DFT results

Task: estimate the PBE result for Zn2V2O7 [C2/m] (on the lattice of Zn2P2O7).
Answer: calculated minimum vertical band gap 2.374 eV